Computed values

## gaseous RhF6⁺, singlet, in loosely held pieces, cation of: rhodium hexafluoride
ωB97X-D3(BJ) results
closest Rh-F distance: 1.754 Å

## gaseous RhF6⁻, triplet, anion of: rhodium hexafluoride
ωB97X-D3(BJ) results
shortest distance from the central rhodium atom to a ligand fluorine atom: 1.831 Å
max. central atom-ligand distance d(Rh-F): 1.871 Å
minimum F-Rh-F angle: 90 °
θ$_{max}$(F–Rh–F): 180 °